First-principles data

rigid-ion Morse (force field) predicts that orthorhombic Sn2GeSiO8 (Cmmm) (+1.5% biaxial strain in the (001) plane) has an energy relative to the unstrained cell of 6.694 meV/atom and a mean in-plane stress, positive in tension of 6.763 GPa. DFT (PBEsol) predicts that tetragonal La2RuGaO6 (P4/mmm) (at 3 GPa) has a lattice constant a of 3.865 Å, a lattice constant c of 7.801 Å, a density of 7.759 g/cm³, a mean distance to the nearest neighbour of 2.087 Å and a mean distance from the Ga site to its 6 nearest neighbours of 1.927 Å. rSCAN gives trigonal Pb2HgS3 (P-3m1) an electron effective mass of 0.18 electron masses. DFT (PBE) predicts that cubic Li4CoF7 (F-43m) (remark: doubtful) has a magnetic moment of 0.3 μB per atom. DFT (PBEsol) gives CoAuSi2As2 (R3m) a formation energy of 0.0 eV per atom. r2SCAN meta-GGA gives Ba2HgH6 (I4/mmm) a volume of 15 Å³ per atom. GLLB-SC predicts that cubic barium zirconium oxide has a calculated smallest direct gap of 6.300 eV. Experimentally, it has a smallest direct gap of 5.3 eV (cubic perovskite, Γ-Γ). TPSS predicts that Hf3ZrN4 (Imm2) has a density of states within about 0.2 eV of the Fermi level of 0.242 states/eV per atom. DFT (PBEsol) predicts that c-diindium trioxide (-2% biaxial strain in the (001) plane) (remark: doubtful) has a hole mass (harmonic mean over directions) of 3.179 m_e. DFT (PBEsol) gives 2H-aluminum monophosphide an elastic constant C33 of 172.3 GPa, an elastic constant C44 of 36.15 GPa, a Poisson's ratio (Hill average) of 0.282, a Vickers hardness (empirical estimate) of 6.692 GPa, a longitudinal speed of sound in a polycrystal of 7.872 km/s and a transverse speed of sound in a polycrystal of 4.338 km/s. When AlP (zincblende, F-43m) is measured, the Knoop hardness is 500 kgf/mm². DFT (PBEsol) predicts that orthorhombic Sn2CGe (Pmm2) has a lowest optical phonon at the zone centre (negative if imaginary) of 75.71 cm⁻¹. DFT (PBEsol) predicts that tetragonal La2ScAlO6 (P4/mmm) has a bulk modulus of 186 GPa. DFT (PBEsol) gives monoclinic Si2SSe3 (C2) a formation energy of -0.5 eV per atom. DFT (PBE) gives Si3Ge3N8 (Pm) (+2.4% biaxial strain in the (001) plane) a longest distance from Si to its first shell of neighbours of 1.813 Å and a strain normal to the (001) plane of -1.747 %. DFT-LDA predicts that trigonal NiZnSn2 (P-3m1) has an elastic Debye temperature of 301.0 K. DFT-LDA gives tetragonal MgZnO2 (P-4m2) (-3% biaxial strain in the (001) plane) a static dielectric constant of 7. MACE-MPA-0 (machine-learned potential) predicts that Ti4In2CN (P-3m1) (-3% uniaxial strain along [11-20]) has a volume of 15 Å³ per atom. DFT (PBEsol) predicts that hexagonal TiTa8AlC6 (P-6m2) (+2.4% biaxial strain in the (0001) plane) has a volume of 13 Å³ per atom. DFT (PBEsol) gives hexagonal Mg2WB6 (P6/mmm) (+2% biaxial strain in the (0001) plane) a strain normal to the (0001) plane of -0.556 %. rSCAN predicts that trigonal VTaNbC3 (P-3m1) (P-3m1 order with 0% unlike pairs) (remark: doubtful: it includes the strain energy of another functional's geometry) has a formation energy of -0.6 eV per atom. DFT (PBEsol) predicts that rhombohedral CdZnAsCl (R3m) (at 1 GPa) has a lattice constant a of 4.106 Å, a lattice constant c of 20.21 Å, a density of 4.863 g/cm³, a mean distance to the nearest neighbour of 2.485 Å, a shortest distance from As to its first shell of neighbours of 2.374 Å and a longest distance from As to its first shell of neighbours of 2.516 Å. DFT-LDA predicts that PtPbSeTe (P4/mmm) (remark: doubtful) has a mean Fermi velocity of 9.182 10⁵ m/s. MS2 gives rhombohedral Tl3AsSe3 (thallium arsenic selenide) (R3m) (at 1 GPa) a calculated band gap of 0.4 eV. In the lab, Tl3AsSe3 (R3m) at ambient pressure shows a band gap of 1.3 eV. DFT (PBEsol) predicts that monoclinic IrCoNi6Si8 (Pm) has a formation energy of -0.6 eV per atom.